Simulation summary

## indium monoselenide (InSe) in P-3m1
HSE06 hybrid DFT results
calculated direct gap E_g^dir: 0.99 eV
experiment: InSe (layered): smallest direct gap = 1.42 eV (optical)

## Mn2Ni in Immm, vacancy: Ni
two-component LDA, unrelaxed results
positron lifetime τ(V_Ni): 173 ps

## Ga2SnTe in I-42d
HSE06 hybrid DFT results
calculated direct gap E_g^dir: 0.69 eV
calculated electronic band gap E_g with SOC included: 0.49 eV

## MgZnSnO4 in Imma
r2SCAN meta-GGA results
density ρ: 5.64 g cm⁻³
E_hull (compound itself excluded from the hull): -8 meV/atom
energy of cohesion: 4.68 eV atom⁻¹

## Ba2HfO4 in I4/mmm
DD-r2SCANH with spin-orbit coupling results
calculated bandgap energy: 5.80 eV

## Ti8Rh7Al15 in Imm2
r2SCAN meta-GGA results
modulus of elasticity in shear: 94 GPa
Young's modulus: 236 GPa

## Nb5Mo5Si6 (11-1) surface in Cm
r2SCAN meta-GGA results
specific surface energy: 2.39 J m-2

## Bi2SiTe4 in R-3m
HSE06 hybrid DFT results
calculated direct gap E_g^dir: 0.83 eV
calculated electronic band gap E_g with SOC included: 0.00 eV

## Sc3Se4 in Cmmm
r2SCAN+rVV10 results
formation enthalpy: -1.98 eV atom⁻¹

## monoclinic aluminium niobate in C2/m
r2SCAN meta-GGA results
depth of the hole polaron level: 1.77 eV
STH binding energy: 0.558 eV

## Ir2S7 in P2_1/m
r2SCAN+rVV10 results
magnetization M: 0.00 μB/atom

## Sr24Sb8(BTeO2)(BO3)7 in Amm2
r2SCANh results
magnetization M: 0.00 μB/atom

## Li3Ag7Sn2 in I4/mmm
r2SCAN meta-GGA results
density ρ: 7.94 g cm⁻³
E_hull (compound itself excluded from the hull): 35 meV/atom
energy of cohesion: 2.77 eV atom⁻¹
DOS at the Fermi level: 0.23 per eV per atom

## Ti3GeO8 in C222
r2SCAN meta-GGA results
magnetization M: 0.00 μB/atom

## LiTl3O2 in C2/m
r2SCAN meta-GGA results
formation enthalpy: -0.98 eV atom⁻¹

## SrBi2O4 in C2/m
G0W0@r2SCAN, before the exciton results
one-shot GW bandgap before subtracting the exciton binding energy: 4.21 eV

## LaCo2Ga5 in Immm
r2SCAN meta-GGA results
modulus of elasticity in shear: 50 GPa
Young's modulus: 127 GPa

## Ru2Pt3 in I4/mmm
r2SCAN meta-GGA results
bulk modulus B_0: 294 GPa

## Hf6IrN4 (013) surface in Cmcm
r2SCAN meta-GGA results
workfunction: 3.83 eV

## Cd(C5H3O2N2)(N3) in P2_1/c
r2SCAN meta-GGA results
formation enthalpy: -0.14 eV atom⁻¹

## CaF2-type cobalt disilicide
r2SCAN, from the Fermi surface results
mean intraband plasma frequency: 6.54 eV
experiment: plasma energy = 5.8 eV (optical)

## Ti3Pd12Cd in P4/mmm
BEEF-vdW results
formation enthalpy: -0.54 eV atom⁻¹

## ScGaO3 in C2/m
r2SCAN, without spin-orbit coupling, over all directions results
electron effective mass: 0.49 m_0

## MnNi4Zn3 in I4/mmm
r2SCAN meta-GGA results
formation enthalpy: -0.24 eV atom⁻¹